First-principles data

| Formula | Space group | Case | Functional | Remark | Mean electron effective mass [m_e] |
|---|---|---|---|---|---|
| H12CuSnN2O6 | P-1 | (100) plane strained biaxially by +3%, remaining dimensions unchanged | rev-vdW-DF2 | doubtful | 3.36 |
| ordered Ge0.2Si0.8 | R3m | uniaxial strain ∥ [11-20]: +3% | GGA-PBE | doubtful: the gap is so narrow that the bands may be inverted | 0.30 |
| silver lead diphosphate | P-1 | uniaxial strain ∥ [100]: -1% | GGA-PBEsol | - | 1.37 |
| Cs3BrI2 | C2/m | +3% biaxial strain in the (010) plane, other dimensions held | GGA-PBEsol | - | 0.29 |
| Pb2BiTaS6 | C2/m | - | LAK | - | 0.33 |
| CdZn5O6 | Pmm2 | under biaxial strain of +2.4% in the (001) plane | GGA-PBEsol | - | 0.09 |
| CdCaH2F2 | Cmmm | - | PBE+D3(BJ) | - | 0.45 |
| ZnV2O6 | C2 | +0.75% biaxial strain in the (001) plane | r²SCAN | - | 3.97 |
| CsLuTi2O6 | Amm2 | pressure: 1.5 GPa | GGA-PBEsol | - | 1.78 |
| Sr2HfTiO6 | Amm2 | - | r²SCAN | - | 1.92 |
| Pb2BiTaO6 | Amm2 | - | r2SCAN+rVV10 | - | 0.53 |
| KInBrI | R3m | pressure: 1.5 GPa | GGA-PBE | - | 0.40 |